Simulation summary

Q: What does GFN1-xTB (tight binding) give for rhombohedral Ti2Se3 [R-3c, No. 167] ((0001) in-plane biaxial strain of +1%) (remark: without LO-TO splitting)?
A: The top zone-centre optical mode is 258 cm⁻¹.

Task: estimate the PET-OMAD-S (machine-learned potential) result for orthorhombic Zr4CN [Cmmm, No. 65] ((010) in-plane biaxial strain of -1%).
Answer: volume per atom 15.9 Å³ per atom

Q: What does r²SCAN give for orthorhombic Mg3MoP4 [Pmn2_1, No. 31] (+0.5% axial strain in the [100] direction)?
A: The E_strain is 0.079 meV per atom and the uniaxial tensile stress (negative in compression) is 0.220 GPa.

Task: estimate the LDA result for orthorhombic BeHgZnSe3 [Imm2, No. 44].
Answer: volume per atom 21.8 Å³ per atom

Q: What does PBEsol+D3(BJ) give for orthorhombic InSbS3 [Cmc2_1, No. 36] (+2.4% axial strain in the [010] direction)?
A: The volume per atom is 22.5 Å³ per atom.

Task: estimate the GGA-PBEsol result for hexagonal Au3InSb [P-6m2, No. 187].
Answer: ΔEf 0.03 eV atom⁻¹

Q: What does PET-OMat-S (machine-learned potential) give for triclinic AgMnInTe3 [P1, No. 1] ((100) in-plane biaxial strain of -1.5%)?
A: The volume per atom is 33.4 Å³ per atom.

Task: estimate the SCAN+rVV10 result for Ge2PN3 [P21] (remark: doubtful: it includes the strain energy of another functional's geometry).
Answer: ΔH_mix relative to GeN2 (Pa-3) and GeP2 (Pa-3) 186.9 meV per atom